| Crystal | Symmetry | System | Method | Remark | Result |
|---|---|---|---|---|---|
| H/Au(100) with 3.0 H atoms nm⁻² adsorbed on the originally clean surface | - | reaction 1/2 H2(g) → H(surface), surface area of 1.34 nm² per cell | rev-vdW-DF2//r²SCAN+rVV10 | r2SCAN+rVV10 missed its lab check | mean reaction energy (from zero up to this coverage) 0.07 eV; mean reaction energy (from 0.7 per nm² up to this coverage) 0.06 eV |
| Al | Fm-3m | point defect W_Al | r²SCAN | - | magnetic moment of W 0 μB; relaxation volume -3.5 Å³; shortest W-Al distance 2.78 Å |